DFT results

HSE06 gives Si on Hf's site next to interstitial N in monoclinic HfO2 [P21/c] (charge +2, spin 1/2, about C1 symmetry, nucleus: O with 3 Hf at 2.05 to 2.13 Å, 2.51 Å from the atom with the most spin) a principal component of A(¹⁷O) with the smallest absolute value of -2.86 MHz, an intermediate-magnitude principal value of the ¹⁷O hyperfine tensor of -3.07 MHz, an oxygen-17 hyperfine interaction tensor eigenvalue farthest from zero of -9.22 MHz and a core correction A1c to the ¹⁷O Fermi-contact hyperfine coupling of 1.31 MHz. HSE06 predicts that a Cl–La defect pair (Cl_O–La_Al) in α-Al2O3 (charge 0, spin 1/2, about C1 symmetry, nucleus: O with 3 Al at 1.82 to 1.86 Å and 1 La at 2.17 Å, 2.17 Å from the atom with the most spin) (remark: this charge is never the stable one) has a principal component of A(¹⁷O) with the smallest absolute value of -71.7 MHz, an intermediate-magnitude principal value of the ¹⁷O hyperfine tensor of -72.6 MHz, an oxygen-17 hyperfine interaction tensor eigenvalue farthest from zero of -89.9 MHz and a core correction A1c to the ¹⁷O Fermi-contact hyperfine coupling of 2.93 MHz. HSE06 predicts that Zr-site Os in baddeleyite (ZrO2) (charge -1, spin 1/2, about C1 symmetry, nucleus: O with 3 Zr at 2.14 to 2.28 Å and 1 Os at 2.16 Å, 2.16 Å from the atom with the most spin) has a principal component of A(¹⁷O) with the smallest absolute value of -4.06 MHz, an intermediate-magnitude principal value of the ¹⁷O hyperfine tensor of -5.31 MHz, an oxygen-17 hyperfine interaction tensor eigenvalue farthest from zero of -16.4 MHz and a core correction A1c to the ¹⁷O Fermi-contact hyperfine coupling of 1.81 MHz.